Within r2SCAN, the Rh(Al)^{×} defect in AlRh2Mg2 (space group P4/mbm) (supercell of 40 atoms) is found to have an electronic DOS in a window of about ±0.4 eV centered on the Fermi energy of 0.309 states/eV per atom.